DFT results

compound	space group	system	method	formation energy [eV per atom]
TaNbSe2S2	Cm	1 + 1 superlattice	HSE06+D3(BJ)	-1.07